Calculated properties

Q: What does binary-encounter-Bethe (BEB) theory on G0W0 levels//ωB97X-D3(BJ) give for gaseous InFCl2 (name: dichlorofluoroindium) (remark: this method missed its lab check)?
A: The peak value of the total electron ionisation cross-section Q_ion is 11.2 Å².

Task: estimate the binary-encounter-Bethe (BEB) theory on Hartree-Fock orbitals with an ωB97M-V threshold result for gaseous SeCl(SMe) (name: chloro(methanethiolato)selenium) (remark: this method missed its lab check).
Answer: peak value of the total electron ionisation cross-section Q_ion 13.5 Å²

Q: What does binary-encounter-Bethe (BEB) theory on Hartree-Fock orbitals with an ωB97M-V threshold give for gaseous GeMe(OH) (name: hydroxo(methyl)germanium) (remark: this method missed its lab check)?
A: The peak value of the total electron ionisation cross-section Q_ion is 8.24 Å².

Q: What does binary-encounter-Bethe (BEB) theory on G0W0 levels//ωB97X-D3(BJ) give for gaseous TaO(OH)3 (name: trihydroxooxotantalum) (remark: not checked against measurements)?
A: The peak value of the total electron ionisation cross-section Q_ion is 12.0 Å² and the electron impact energy at maximum σ_ion is 91 eV.

Task: estimate the binary-encounter-Bethe (BEB) theory on Hartree-Fock orbitals with an ωB97M-V threshold result for gaseous B(SH)3 (name: tris(sulfanyl)borane) (remark: this method missed its lab check).
Answer: peak value of the total electron ionisation cross-section Q_ion 13.3 Å²

Q: What does binary-encounter-Bethe (BEB) theory on G0W0 levels//ωB97X-D3(BJ) give for gaseous CoCp(NCMe) (name: (acetonitrile)(cyclopentadienyl)cobalt) (remark: not checked against measurements; a ground state's spin is unsure)?
A: The peak value of the total electron ionisation cross-section Q_ion is 22.5 Å² and the electron impact energy at maximum σ_ion is 82 eV.

Task: estimate the binary-encounter-Bethe (BEB) theory on G0W0 levels//ωB97X-D3(BJ) result for gaseous PMe2(OiPr) (name: isopropoxydimethylphosphine) (remark: this method missed its lab check).
Answer: peak value of the total electron ionisation cross-section Q_ion 20.7 Å²

Q: What does binary-encounter-Bethe (BEB) theory on G0W0 levels//ωB97X-D3(BJ) give for gaseous Mg(NH2) (name: amidomagnesium) (remark: this method missed its lab check)?
A: The peak value of the total electron ionisation cross-section Q_ion is 6.73 Å².